1. amorphous HfO2 with 6.7 OH groups/nm², adsorbed product of the step O-H* + Zr(NMe2)4 → O-Zr(NMe2)3* + HNMe2, adsorption density 0.84 nm⁻²: r²SCAN on r²SCAN+rVV10 geometries (remark: one small patch, and a learned potential made the glass; the product may have lower forms) adsorption-induced vacuum level shift ΔE_vac (relative to the surface without adsorbate) 0.08 eV